Calculations on a two-dimensional (2D) nanosheet of AsP (biaxial in-plane strain ε = -1.5%) with HSE06@PBE yield an E$_{vac}$ − E$_{VBM}$ of 4.61 eV.
With LAK, we obtain for a two-dimensional (2D) nanosheet of InSbSeTe$_2$ (biaxial in-plane strain ε = -1%) (remark: doubtful: the k-points may have missed a band edge, or a crossing of bands) an E$_{vac}$ − E$_{VBM}$ of 5.53 eV.
Calculations on a sheet of WSe2 (+2% biaxial strain in its plane) with PBEsol yield an E$_{vac}$ − E$_{VBM}$ of 5.21 eV.
Calculations on a sheet of PbO (-2% biaxial strain in its plane) with PBE yield an E$_{vac}$ − E$_{VBM}$ of 4.64 eV.
With RPBE, we obtain for a sheet of HfSeO (remark: doubtful) an E$_{vac}$ − E$_{VBM}$ of 3.78 eV.
Calculations on a two-dimensional (2D) nanosheet of Zn$_2$NBr with HSE06@PBE (remark: doubtful) yield an E$_{vac}$ − E$_{VBM}$ of 5.24 eV.
Calculations on a sheet of SnSe with r²SCAN yield an E$_{vac}$ − E$_{VBM}$ of 4.75 eV.
Calculations on a sheet of GeS with PBEsol yield an E$_{vac}$ − E$_{VBM}$ of 5.10 eV.